HSE06 hybrid DFT gives orthorhombic Zr3CuS (Cmcm) a calculated VBM–CBM gap of 0.00 eV.
the Hubbard-I limit (on PBEsol, with multiplets scaled as the lanthanides' are) gives Th3P4-type U3Sb4 a f-ion valence in the Hubbard-I approximation of 4 and a Hubbard-I excitation energy for fⁿ → fⁿ⁺¹ + valence-band hole of 0.1 eV.
r2SCAN+rVV10 predicts that AgMgCl3 (R-3) has a volume of 21.9 A^3/atom.
r2SCAN meta-GGA gives Ti6CN (P-31c) a shear modulus G of 50 GPa and an elastic modulus of 136 GPa.